DFT results

PBEsol on HSE06 geometries run on SiO2 on the {0001} faces of 4H-SiC, interstitial C (charge -1; spin moment 1 μB; 1.8 Å into the amorphous SiO2 from the interface at the C face (000-1) of 4H-SiC; nearest its centre are C at 0.0 Å, O at 1.4 Å and Si at 1.8 Å) in a stack (remark: atoms' shifts narrowly missed their lab check; one small model of the interface) finished: initial-state O 1s binding energy shift due to the defect, for a single atom 1.4 Å from the defect centre = -0.30 eV, initial-state Si 2p binding energy shift due to the defect, for a single atom 1.8 Å from the defect centre = -1.26 eV, initial-state Si 2p binding energy shift due to the defect, for a single atom 1.9 Å from the defect centre = -1.02 eV, initial-state Si 2p binding energy shift due to the defect, for a single atom 2.4 Å from the defect centre = -0.97 eV, defect-induced O 1s core-level binding energy shift (initial-state approximation, single atom at 2.5 Å from the defect centre, lower-valued of 2 groups there) = -1.49 eV, initial-state O 1s core-level shift (CLS) in binding energy due to the defect for a single atom at 2.5 Å from its centre (higher in value of 2 inequivalent sites there) = -1.29 eV
rev-vdW-DF2 run on hydroxylated α-Al2O3(0001) surface with 15.3 bridging OH groups per nm², band of the O-H stretch of hydrogen-bonded OH bonded to two Al (the highest in wavenumber of 4 such; one mode per cell) at the reacting site before the step O-H* + O-MoF5* → (O)2MoF4* + HF (earlier: MoF6 binds at O-H and loses F as HF), 1.4 nm² cell (remark: such values missed their lab check in r2SCAN+rVV10) finished: ν̃_harm = 3692 cm⁻¹
transition-state theory on optB88-vdW//r²SCAN+rVV10 run on bare W(110), MoOCl4 adsorbed on a full inhibitor layer of acetic acid (bound by AcOH → C2H3O2* + ½ H2; 7.4 per nm²), less one molecule per cell,, 1.48 nm² cell (remark: not checked against measurements; each molecule is taken to wait as the bound ion; the adsorbed precursor is ionized, so this holds only at about one per cell; with estimated vibrations) finished: Arrhenius desorption activation energy of the intact molecule at 400 °C = 2.14 eV, log10 of the molecular desorption rate constant in s⁻¹ at 250 °C = -4.1, log10 of the molecular desorption rate constant in s⁻¹ at 400 °C = 0.6, log10 of the molecular desorption rate constant in s⁻¹ at 550 °C = 3.5
r²SCAN+rVV10 run on a rearranged form of amorphous InGaZnO4 with OH, after replacing 3.4 OH per nm² by Cl, 1.16 nm² cell (remark: a rebuilt layer, which a real surface needn't reach; one patch of a glass that a learned potential made) finished: total number of ruptured back bonds in the cell = 4
r²SCAN+rVV10 run on single Mo adatom on suspended graphene containing a H-passivated divacancy, one H on each of its 4 edge atoms, at the transition state for passing through finished: energy penalty for distorting the sheet = 4.22 eV
DD-PBE0 on HSE06 geometries run on alpha-quartz SiO2 (P3221), P_{Si}-P_{Si}, charge +1, spin 1/2, about C1 symmetry, nucleus: Si with 4 O at 1.60 to 1.64 Å, 3.01 Å from the atom with the most spin (remark: this charge is never the stable one; the isotropic part lacks core polarization) finished: ²⁹Si isotropic hyperfine coupling constant = 3.63 MHz, anisotropic ²⁹Si hyperfine constant b (A∥ = a + 2b) = -0.79 MHz
ωB97M-V//ωB97X-D3(BJ) run on the gas-phase dissociative ionization e⁻ + Si(NMe2)3(NEtMe) → Si(NMe2)2(NEtMe)⁺ + NMe2 + 2 e⁻ (remark: not checked against measurements) finished: thermochemical reaction threshold ΔE(0 K) = 9.07 eV
RPBE ΔSCF on r²SCAN+rVV10 geometries run on bare CoSi2(111), ending in a Si-Co-Si trilayer, surface Co atom (bonded to 7 Si, and to Mo of the adsorbate; 0.2 Å below the adsorbate-free surface's top heavy atom) beside reacted MoF6 (split into F4Mo (on Co and Si) and 2 × F (on Si)), coverage 0.91 per nm² (remark: its lab check passed, but had no case like this; its calibration, in a metal, may not carry over; other products may be lower) finished: Fermi-referenced Co 2p3/2 XPS binding energy calibrated to a single measured peak = 779.12 eV
hybrid DFT (HSE06) run on zincblende AlP (F-43m), N_{i} center (remark: a lower state may be missing; this method missed its lab check) finished: lower limit of the stable charge states = -1 e
r²SCAN on HSE06 geometries run on beta-Ga2O3 (C2/m), Mn_{Ga} center, charge 0, spin 2, on the Ga site with 6 O at a mean 2.00 Å, about C1 symmetry, nucleus: Ga with 4 O at 1.83 to 1.87 Å, 3.28 Å from the atom with the most spin, mean of 2 alike (remark: the isotropic part lacks core polarization; in a test radical the isotropic part was over 25% off the all-electron value) finished: gallium-69 contact hyperfine constant = 8.50 MHz, Ga-69 dipolar hyperfine constant A_dip (A∥ = A_iso + 2A_dip) = 0.72 MHz
DD-PBE0 on HSE06 geometries run on baddeleyite-type HfO2, N_{O}-Mg_{Hf}, charge +2, spin 1/2, on the O site with 3 Hf at a mean 2.08 Å, about C1 symmetry, nucleus: Hf with 7 O at 2.07 to 2.26 Å, 3.31 Å from the atom with the most spin finished: net spin within the atom's Voronoi cell = 0.009 electrons
HSE06 on r²SCAN geometries run on a-GaZnO (Ga:Zn = 1:5), Zn atom (bonded to 4 O; 3.56 Å from the defect) at an O vacancy holding one H (charge +1; as H on metal; the missing O was bonded to 4 Zn; nearest metals Zn at 1.7 Å, Zn at 2.1 Å, Zn at 2.7 Å, Zn at 2.7 Å and Ga at 3.2 Å) (remark: such values missed their lab check; a learned potential made the glass) finished: ⁶⁷Zn NQCC (C_Q) = 18.4 MHz
r²SCAN+rVV10 run on Ru(0001) (clean surface), reaction [C5H7O2]* + HfCp2Cl2 → Cl* + [C5H7O2]Hf(C5H5)2Cl* (HfCp2Cl2 = dichlorobis(cyclopentadienyl)hafnium) at a full inhibitor layer of acetylacetone (enol) (bound by Hacac → C5H7O2* + ½ H2; 2.5 per nm²), less one molecule per cell,, 1.57 nm² cell finished: Bader net atomic charge of the reacting Ru at the saddle point = 0.07 e, Bader net atomic charge of the reacting O at the saddle point = -1.22 e, Bader net atomic charge of the reacting Hf at the saddle point = 2.25 e, Bader net atomic charge of the reacting Cl at the saddle point = -0.66 e
HISS run on a-InGaZnO (In:Ga:Zn = 1:3:6) with one O atom replaced by F, at an O site originally bonded to Ga at 1.87 Å, Zn at 1.97 Å, Zn at 2.05 Å, Zn at 2.05 Å, Fermi level at the conduction band minimum, against ½F2 and ½O2 (remark: a learned potential made the glass; not checked against measurements; one site in one model; the ion has left its site, so it's more like an interstitial near a neutral vacancy; includes a lasting rearrangement of the glass) finished: E_form, charge state -1 = 0.61 eV
DFT (r2SCAN) run on bulk SiGe (F-43m) in which 0.926% of the germanium sites are occupied by gallium (impurity density 2.2×10²⁰ cm⁻³), ordered alloy, periodic array of neutral dopants, at the undoped r2SCAN lattice, no spin-orbit coupling (remark: not checked against measurements) finished: doping-induced valence band edge shift (aligned at the host cores) = 0.039 eV, spectral weight retained by the valence band edge = 98 %, Ga contribution to the valence band maximum = 1.4 %, ΔEC on doping (host-core aligned) = 0.017 eV, fraction of spectral weight preserved at the conduction band edge = 99 %, CBM weight on Ga = 0.3 %
r²SCAN-D4/SMD//B3LYP-D4 run on reaction in which H2O2 oxidizes the Si-Si bond of the silicon model cluster SiH(SiH3)2-SiH3 in water, 3 further explicit waters, etchant at 1 mol/L, multistep oxidation (remark: this method missed its lab check) finished: activation free energy at 25 °C (largest rise from the reactants or any earlier minimum) = 86.1 kJ/mol, log10(k_Eyring/s⁻¹) per bond at 25 °C with 1 mol/L etchant = -2.3
B2GP-PLYP-D3(BJ)//ωB97X-D3(BJ) run on gas-phase electron-impact dissociative ionization e + MoO2ClI → MoO2Cl⁺ + I + 2e (remark: not checked against measurements) finished: thermochemical reaction threshold ΔE(0 K) = 12.22 eV
DFT (r2SCAN) run on a-GaZnO (Ga:Zn = 1:2), H atom (neighbours Zn at 1.83 Å (which has 3 O), Ga at 1.85 Å (4 O), Zn at 1.87 Å (3 O); nearest O at 2.40 and 2.70 Å) at an O vacancy holding two H (charge +2; as one H on metal and a hydroxyl; the missing O was bonded to 1 Ga and 3 Zn; nearest metals Ga at 1.9 Å, Zn at 1.9 Å, Zn at 2.1 Å, Zn at 2.8 Å and Zn at 3.3 Å) (remark: such values missed their lab check, which had only other elements; a learned potential made the glass) finished: nuclear quadrupole coupling constant C_Q of ²H = 0.030 MHz, quadrupolar asymmetry parameter ηQ = 0.80
ωB97X-D3(BJ) run on gaseous Mo(CO)5(N2), name: pentacarbonyl(dinitrogen)molybdenum finished: zero-point energy EZP = 1.361 eV
LC-ωPBE-D3(BJ)/SMD//B3LYP-D4 run on aqueous oxidation of the Si-H bond of Si(SiH3)3-H (a cluster model of silicon) by peracetic acid with HF, 3 further explicit waters, etchant at 1 mol/L, its parts already together, one-step oxidation (remark: this method missed its lab check) finished: ΔG(separated reactants → reactant complex) at 25 °C = 17.7 kJ/mol, free energy barrier from the separated reactants at 25 °C for forming Si–O and H–O bonds and breaking Si–H and O–O bonds with transfer of 4 H = 157.0 kJ/mol, Gibbs free energy of the product complex relative to the separated reactants at 25 °C = -381.5 kJ/mol
r²SCAN+rVV10 run on one Pt atom on suspended single-layer 1H-WSe2 with one O substituting for Se on the upper side (remark: this method missed its lab check) finished: adsorption energy at the most stable site, relative to the isolated atom (positive = bound) = 2.70 eV, energy at the penetration transition state, referenced to the free atom = -0.23 eV, ΔE at the most stable site vs. bulk Pt = 3.41 eV, energy of the penetration transition state referenced to bulk Pt = 5.88 eV, ΔE at the most stable site, relative to an adatom on the defect-free sheet = -0.01 eV, energy relative to an adatom on the pristine sheet at the transition state for passing through = 2.46 eV
r²SCAN+rVV10 run on free-standing (100) film of 2 cation layers cut from body-centred tetragonal (P42/mnm) AlN, indexed on a 5.3 × 5.3 × 3.1 Å cell, bare (remark: this method missed its lab check; the film left that phase as it relaxed, and what it became depends on the search) finished: interlayer relaxation between cation layers 1 and 2 relative to the bulk (numbered from the surface, averaged over both faces) = -21.8 %
scalar-relativistic r²SCAN run on Zn–Tl pair (neutral atoms, isolated), lowest electronic state found, head-on collision, by centre-of-mass energy (remark: not checked against measurements; lacks spin-orbit coupling, which matters here) finished: turning-point distance for a collision energy of 1 eV = 2.133 Å, turning-point distance for a collision energy of 3 eV = 1.942 Å, turning-point distance for a collision energy of 10 eV = 1.684 Å, turning-point distance for a collision energy of 30 eV = 1.432 Å, turning-point distance for a collision energy of 100 eV = 1.157 Å
hybrid DFT (HSE06) run on La-substituted wurtzite GaN (8.33% cation-site substitution), stress-free, one quasi-random Ga44La4N48 cell (remark: not checked against measurements) finished: low-frequency dielectric constant for E ⊥ c, clamped cell = 10.67, static relative permittivity εr along c at constant strain = 12.05
PBEsol ΔSCF on r²SCAN+rVV10 geometries run on TiN(111) with a mixed O/OH termination (O:OH = 2:1) filling all sites of the next N layer, C atom (bonded to 3 H and Al; one of 3 alike) of intact adsorbed AlMe3, coverage 1.08 per nm² (remark: its lab check passed, but had no case like this; an idealized termination; the hole is probably overscreened in this small cell) finished: Fermi-referenced C 1s XPS binding energy calibrated to a single measured peak = 283.64 eV
DD-RSH-CAM run on α-Ge, W_{i} center (remark: an unsure finite-size correction; a lower state may be missing; this method missed its lab check on levels) finished: zero-phonon line for hole capture in charge state 0 = 0.42 eV, Franck-Condon shift dFC for capture of a hole by a center of charge 0 = 0.47 eV, avg. phonon energy (h⁺ capture at q = 0) = 12 meV, HR factor S, lower limit (h⁺ capture, charge state 0) = 38.0, classical barrier ΔEb for non-radiative hole capture in the 0 charge state = 0.00 eV
DFT (r2SCAN) run on diamond cubic Si (Fd-3m), O_{i}-C_{i}, charge 0, Cs symmetry, atom: the defect's O, with 3 Si as neighbours finished: highest single-atom vibrational wavenumber with all other atoms frozen = 702 cm⁻¹, ν̃_E (intermediate-stiffness axis, all other atoms fixed) = 444 cm⁻¹, lowest principal Einstein frequency of the atom with the rest of the lattice held fixed = 270 cm⁻¹
HISS run on O at an interstitial site in amorphous In-Zn oxide (In:Zn = 1:3 at. ratio), Fermi level at the conduction band minimum, against ½O2 (remark: a learned potential made the glass; not checked against measurements, and a related check on crystals missed) finished: σ(E_f) over sites, q = 0 = 0.15 eV, σ(E_f) over sites, q = -2 = 0.29 eV
hybrid DFT (HSE06) run on HfZrO4 (P-1), Br_{O} center, an ordered alloy, on the 2i site with 1 Hf + 2 Zr + 1 O neighbours at a mean 2.20 Å finished: dNN(Br–Hf) at q = +1 = 2.49 Å, Br displacement from the ideal lattice site, charge state +1 = 0.81 Å, dNN(Br–Zr) at q = 0 = 2.49 Å, Br displacement from the ideal lattice site, charge state 0 = 0.84 Å
transition-state theory on rev-vdW-DF2//r²SCAN+rVV10 run on bare Cu(111), reaction [C2H5O]* + Ru(EtCp)2 → EtCp* + [C2H5O]Ru(EtCp) (Ru(EtCp)2 = bis(ethylcyclopentadienyl)ruthenium) at a full inhibitor layer of ethanol (bound by EtOH → C2H5O* + ½ H2; 4.7 per nm²), 1.48 nm² cell, gas at 10 Pa (remark: not checked against measurements; from a constrained structure, not a true saddle; with estimated vibrations) finished: log10(k/s⁻¹) from the adsorbed state at 250 °C = -6.9
DFT (r2SCAN) run on W2C (P-31m), interstitial Si (Si_{i}) diffusion finished: Q_Bader(Si), lowest-energy state = 0.50 e, m_Si, lowest-energy state = 0.0 μ_B, defect-induced volume change upon relaxation, lowest-energy state = 12.3 Å3, nearest silicon-carbon separation in the lowest-energy state = 1.94 Å, nearest silicon-tungsten separation in the lowest-energy state = 2.39 Å
rev-vdW-DF2 run on MoH2* → MoH* + H* on the Si-terminated (10-11) surface of hexagonal MoSi2 (remark: this method puts whole depositions too far uphill; the surface itself rearranges; an adsorbed atom has sunk below the surface) finished: ΔE_rxn (species adsorbed separately) = -0.03 eV